rhombohedral Na$_{2}$FeTeO$_{6}$ (space group No. 146) was studied in r2SCAN+U, where its valence band effective density of states N$_{v}$ at 300 K equals 4.1e+20 per cm³, its VB1–VB2 splitting in the spin channel of the VBM equals 0.93 eV and its splitting between the highest spin-up and highest spin-down valence states equals 0.94 eV.
Within r²SCAN, hexagonal LaAgCd (space group No. 187) is found to have a g(E$_{F}$) of 0.55 per eV per atom.
Within r2SCAN+rVV10, trigonal PdPt$_{2}$Te$_{6}$ (space group No. 162) is found to have an enthalpy of formation of -0.4 eV/atom.
orthorhombic Sr$_{5}$In$_{2}$Bi$_{6}$ (space group No. 55) was studied in r2SCAN+rVV10, where its elastic stiffness constant C$_{11}$ equals 53.0 GPa, its elastic stiffness constant C$_{12}$ equals 15.3 GPa, its elastic stiffness constant C$_{13}$ equals 23.8 GPa, its elastic stiffness constant C$_{22}$ equals 61.6 GPa, its elastic stiffness constant C$_{23}$ equals 19.7 GPa and its elastic stiffness constant C$_{33}$ equals 65.5 GPa.